Dicarbonyl(methylcyclopentadienyl)(nitrosyl)molybdenum adsorbed on methylated amorphous SiO₂ with 2.8 Si-CH₃/nm² and 1.4 OH/nm² (model of SiOCH) (A = 1.45 nm², P = 10 Pa) was studied in transition-state theory on rev-vdW-DF2//r²SCAN+rVV10 (remark: not checked against measurements; one patch of a glass that a learned potential made; the slab may have a lower form), where its lg θ_eq for molecular adsorption at 250 °C, with no reactions considered equals -8.5.

Within transition-state theory on r²SCAN+rVV10, the reaction Si3H8(g) → Si3H7* + H* (dissociative adsorption) at neighbouring atoms of two dimers in one row (bare Si and bare Si) on clean Si(001)-2×1 (2.36 nm² cell) (remark: this method missed its lab check on barriers) is found to have a log10(rate/s⁻¹) per free site from the gas at 1 Torr, 400 °C of 3.7, a log10(rate/s⁻¹) per free site from the gas at 1 Torr, 600 °C of 3.0, a log10(rate/s⁻¹) per free site from the gas at 1 Torr, 800 °C of 2.5, a log10(rate/s⁻¹) per free site from the gas at 1 Torr, 1000 °C of 2.3, a log k (base 10, s⁻¹) referenced to the adsorbed state, T = 400 °C of 10.2 and a log k (base 10, s⁻¹) referenced to the adsorbed state, T = 600 °C of 10.6.

Vacancy-mediated Mg diffusion in Al₃Sc [Pm3̄m, No. 221] (occupying the Al lattice site, associated with a missing Al atom) was studied in r²SCAN (remark: this method missed its lab check), where its diffusion activation energy at constant vacancy concentration equals 1.11 eV.

gaseous Pt(OAc)2 (name: bis(acetato)platinum) was studied in ωB97X-D3(BJ), where its zero-point vibrational energy equals 2.852 eV.

Within PBE0-D3(BJ), gaseous GeMe3(NiPr2) is found to have an interatomic distance between the central germanium atom and the carbon atom of the ligand of 1.950 Å, an interatomic distance between the central germanium atom and the nitrogen atom of the ligand of 1.847 Å, an IAO partial charge of the central Ge atom of 1.09 e and a q(Ge) of the central atom from Bader analysis of 1.76 e.

a C DB (three Si back bonds) with the DB atom replaced by B near the interface of SiO₂ on the (0001) and (000-1) faces of 4H-SiC (depth 0.9 Å in the 4H-SiC, SiO₂ on C-face (0001̄), interface 2) was studied in TASK (remark: one site in one model; one charge is only metastable; the same calculation in HSE06 missed its lab check), where its +1/0 trap level above the valence band edge of 4H-SiC equals -0.02 eV and its -1/-2 trap level above the valence band edge of 4H-SiC equals 3.56 eV.

Within ωB97M-V/C-PCM//B3LYP-D4, GeH₂(GeH₃)-H oxidation at the Ge-H bond (Ge cluster model, oxidant: H₂O₂, solvent: water) (3 extra explicit waters, c(etchant) = 1 mol/L, oxidation in one step) (remark: this method missed its lab check; probably too high, as this functional overestimates saddles with a long O-O bond) is found to have a Gibbs energy barrier at 25 °C measured from the free reactants (Ge-H and O-O bond scission, Ge-O and H-O bond formation, transfer of 4 H) of 180.4 kJ mol⁻¹.

the CH₃CH* → CH₃* + CH* step on the Ni/Si-terminated NiSi(010) slab (bulk axes ordered b < a < c) was studied in rev-vdW-DF2 (remark: this method missed its lab check; the surface itself rearranges), where its forward activation barrier from the adsorbed reactant equals 1.69 eV.

the reaction of adsorbed MoO₂F₂ with adsorbed SiH₃ to form adsorbed MoO₂F and SiH₃F on Mo(110) was studied in RPBE//rev-vdW-DF2 (remark: only an estimate, as no saddle converged), where its activation barrier with respect to the separately adsorbed reactants equals 0.72 eV.

Within rev-vdW-DF2, Rh(C2H4)F5 adsorbed on Rh(111) (remark: some starts fell apart, so it may be short-lived) is found to have a closest F(ads)–Rh(surf) contact of 2.04 Å, a largest Rh-C bond length inside the adsorbate of 2.15 Å, an intra-adsorbate C–C bond length of 1.39 Å and a largest Rh-F bond length inside the adsorbate of 2.07 Å.

Within PBEsol ΔSCF on r²SCAN geometries, the C_N-Hᵢ complex in BN [F4̄3m, No. 216] (charge 0, atom: C with 1 H at 1.07 Å and 4 B at 1.56 to 1.69 Å, part of the defect) (remark: such values missed their lab check) is found to have a C 1s core-level binding energy shift relative to substitutional C on the N site in charge state -1 of 2.78 eV.

missing O atom with N added, near the boundary of amorphous SiO₂ on amorphous InGaZnO₄ (distance from interface 2 into the amorphous InGaZnO₄: 1.2 Å) was studied in r²SCAN (remark: one site in one model; not checked against measurements), where its E_bind of N (isolated-atom reference, positive = stable against loss of the atom), same charge 0 with and without the atom equals 3.86 eV and its dissociation energy for release of a free N atom, E_F = E_CBM of a-InGaZnO₄ equals 4.88 eV.

Cl on O's site in amorphous In-Ga oxide (In:Ga = 3:1) (at an O site originally bonded to Ga at 1.81 Å, Ga at 1.99 Å, In at 2.10 Å) was studied in HISS (remark: a learned potential made the glass; not checked against measurements; one site in one model; the ion has left its site, so it's more like an interstitial near a neutral vacancy), where its (+1/-1) level's depth below the conduction band minimum equals -0.12 eV.

A surface O atom (bonded to H and Zr, and to Si of the adsorbate; 0.5 Å above the adsorbate-free surface's top heavy atom) beside reacted SiH2Cl2 (split into SiH2 (on O) and 2 × Cl (on Zr)) on monoclinic ZrO₂(1̄11) hydroxylated to 4.5 bridged OH groups/nm² (θ = 0.75 nm⁻²) was studied in r²SCAN+rVV10 (remark: other products may be lower), where its O–H bond length equals 0.96 Å, its O–Zr bond length equals 2.33 Å and its interatomic distance of the O-Si bond (substrate to adsorbate) equals 1.73 Å.

Within ωB97M-V with measured sublimation enthalpies and rev-vdW-DF2's formation energy of the solid, the reaction 2 Al(C2H5)3(g) + 1/2 [RhCl3]2(g) → RhAl(s) + AlCl3(g) + 3 C2H4(g) + 3 C2H6(g) (remark: this method missed its lab check) is found to have a heat of reaction at 298 K (ΔH) of -7.26 eV.

CH₃F* → CH₃* + F* on N/Ti-terminated TiN(100) was studied in RPBE//rev-vdW-DF2 (remark: not checked against measurements), where its surface reaction energy ΔE, each adsorbate in its own cell equals -1.82 eV.

Within PBEsol ΔSCF on r²SCAN geometries, C on O's site next to a vacancy of O in HfZrO4 [Pc] (polar orthorhombic phase, Hf and Zr in alternate (001) planes, charge +2, on the O site with 2 Hf at 2.04 to 2.14 Å and 1 Zr at 2.17 Å and the O site with 2 Zr at 2.03 to 2.16 Å and 1 Hf at 2.13 Å, atom: O with 1 C at 1.57 Å, 1 Hf at 2.13 Å and 2 Zr at 2.14 to 2.21 Å, 1.6 Å from the defect) (remark: such values missed their lab check) is found to have an oxygen 1s core-electron binding energy minus its value at the same site in the defect-free lattice of 1.79 eV and an O 1s core-level binding energy shift relative to the average over O sites in the perfect crystal of 1.56 eV.

Ga_Al in sapphire (Al₂O₃) (spin magnetic moments of 0 and 1 μB in charge states 0 and -1, respectively) was studied in r²SCAN (remark: one charge is never the lowest (negative U); from an extrapolated curve; such values missed their lab check), where its ΔE_rel at q = -1, initial geometry q = 0 equals 1.47 eV and its HR factor, q = -1, starting at the q = 0 geometry equals 28.

the Si₃N₄/Si(001) heterostructure (the stack's interface 2) was studied in TASK (remark: one small model of the interface; the same calculation in HSE06 missed its lab check), where its hole barrier from Si into amorphous Si₃N₄ (VBM of Si minus VBM of amorphous Si₃N₄) equals 1.35 eV and its conduction band minimum of amorphous Si₃N₄ relative to the Si conduction band minimum equals 2.15 eV.

Within RPBE//rev-vdW-DF2, Al(N(CH₃)₂)3* + RuCl₂(CO)₃* → Al(N(CH₃)₂)3Cl* + RuCl(CO)₃* on the Al-terminated RuAl(100) surface (remark: this method puts whole depositions too far uphill) is found to have a surface reaction energy ΔE, each adsorbate in its own cell of -0.32 eV.

Within r²SCAN, an In atom (bonded to 5 O; to 6 O without the defect; 2.56 Å from the defect) at an O vacancy holding two H (charge +2; as one H on metal and a hydroxyl; the missing O was bonded to 3 In and 1 Zn; nearest metals In at 2.1 Å, In at 2.1 Å, In at 2.6 Å, Zn at 2.7 Å and In at 3.6 Å) in non-crystalline In–Ga–Zn oxide with [In]:[Ga]:[Zn] = 5:1:3 (remark: such values missed their lab check, which had only other elements; a learned potential made the glass; includes a lasting rearrangement of the glass; the sign means little, as η is near 1) is found to have a ¹¹⁵In quadrupolar coupling constant C_Q of -157 MHz and an asymmetry η_Q of the quadrupole coupling tensor of 0.99.

H_i defect in amorphous In-Zn oxide, cation ratio In:Zn = 1:1 (structure 1, 162 atoms per cell, E_F = E_C, μ = ½E(H₂)) was studied in r²SCAN (remark: a learned potential made the glass; not checked against measurements; the trap may ionise in a larger cell; includes a lasting rearrangement of the glass), where its ΔE_f of OH adjacent to two trapped electrons at its lowest-energy site (q = -1) equals -0.18 eV.

a near-interface O dangling bond bonded to two Al for a-Al₂O₃ on 1L-MoS₂ (distance from interface 1 into the amorphous Al₂O₃: 1.7 Å) was studied in HSE06+D3(BJ) (remark: one site in one model; the glass itself may hold the carrier; this method missed its lab check), where its vertical level above valence band of monolayer MoS2 (charge 0 to -1) equals 1.87 eV, its ionic relaxation energy in charge state -1 after a vertical transition from charge state 0 equals 1.73 eV and its mass-weighted structural difference between the equilibrium geometries in charge states 0 and -1 equals 6.4 amu^½ Å.

Within rev-vdW-DF2, F adatom on Si-terminated Mo₃Si(110) is found to have a closest F(ads)–Si(surf) contact of 1.64 Å.

Within LAK on r²SCAN geometries, a Zn atom (bonded to 5 O; 2.38 Å from the defect) at an O vacancy holding two H (charge +2; as one H on metal and a hydroxyl; the missing O was bonded to 1 In, 1 Ga and 2 Zn; nearest metals Ga at 1.9 Å, Zn at 2.0 Å, Zn at 2.2 Å, In at 3.1 Å and Ga at 3.5 Å) in non-crystalline In–Ga–Zn oxide with [In]:[Ga]:[Zn] = 1:3:6 (remark: such values missed their lab check; a learned potential made the glass) is found to have a QCC C_Q for Zn-67 of -18.7 MHz.

Within RPBE//rev-vdW-DF2, the reaction Ru(CH2CHCHCH2)(CO)3(g) + 4 NH3(g) → Ru(s) + 4 HCN(g) + 3 CO(g) + 7 H2(g) (remark: this method missed its lab check, putting depositions too far uphill) is found to have a ΔE_el for the reaction of 10.17 eV, a free energy change of the reaction at 200 °C, 1 bar of each gas of 2.64 eV, a free energy change of the reaction at 300 °C, 1 bar of each gas of 1.43 eV and a free energy change of the reaction at 400 °C, 1 bar of each gas of 0.21 eV.

Within RPBE, substitutional S on the Al site at the Σ3 (111)[11̄0] symmetric tilt grain boundary of CsCl-type NiAl (areal solute density 1/0.57 nm⁻²) (remark: not checked against measurements) is found to have an E_seg at the most stable segregation site, relative to a substitutional site in bulk NiAl (negative if bound) of -0.71 eV.

Within r²SCAN on HSE06 geometries, Mn_Si in 4H-SiC [P6₃mc, No. 186] (4H polytype, charge -1, spin 2, on the quasi-cubic site of Si, about Cs symmetry, nucleus: Si with 4 C at 1.87 to 1.90 Å, 3.05 Å from the atom with the most spin) is found to have a net spin within the atom's Voronoi cell of 0.006 electrons.

the N–Si pair (neutral atoms, isolated) (lowest state found, repulsive part of V(R), classical collision of moving N with stationary Si, lab-frame projectile energy) was studied in scalar-relativistic r²SCAN (remark: not checked against measurements), where its stopping cross section due to elastic nuclear collisions at 150 eV equals 130 eV Å², its stopping cross section due to elastic nuclear collisions at 450 eV equals 196 eV Å² and its stopping cross section due to elastic nuclear collisions at 1499 eV equals 273 eV Å².

Within ωB97M-V//ωB97X-D3(BJ), gaseous CrI3 (name: chromium triiodide) (remark: spin-contaminated) is found to have an iodine 5p content of the orbital vacated by vertical electron removal of 100 % and an rms radius of the hole orbital for vertical ionization of 2.8 Å.

an α-In2Se3-type monolayer of Ga2Se3 (at +2% biaxial strain, in a form with sixfold metals and the middle anion centred (AbCaB), on the polar form's lattice) was studied in r²SCAN (remark: not checked against measurements), where its ΔE relative to the polar phase equals 609.72 meV per 5-atom cell.

An In atom (bonded to 6 O; 3.75 Å from the defect) at an O vacancy holding one H (charge +1; as H on metal; the missing O was bonded to 2 In and 2 Zn; nearest metals In at 2.1 Å, Zn at 2.2 Å, Zn at 2.6 Å, In at 2.6 Å and Zn at 3.3 Å) in amorphous indium-zinc oxide (2:1 In:Zn) was studied in LAK on r²SCAN geometries (remark: such values missed their lab check, which had only other elements; a learned potential made the glass), where its ¹¹⁵In quadrupolar coupling constant C_Q equals -230 MHz.